Simulation summary

crystal; system; method; remark; result
Al (fcc) sigma-7 (321)[-111] symmetric tilt grain boundary with Ga solute; solute on the Al site 1.2 Å away from the interface plane, boundary area of 1.19 nm² per solute atom; r2SCAN; this method missed its lab check; segregation energy from substitutional solution in bulk aluminum (negative when the solute is bound) -0.23 eV
copper at the coincidence-lattice interface of aluminum (111) with the titanium-terminated (111) face of TiN; 1 solute per 0.90 nm², 13:12 surface unit cell match, twist angle 16.1°, TiN strain -1.7% and -1.7%; r2SCAN; "not checked against measurements; an idealized interface, with no sites tried inside the TiN"; E_seg at the most favorable segregation site, relative to a substitutional site in bulk Al (negative if bound) -0.18 eV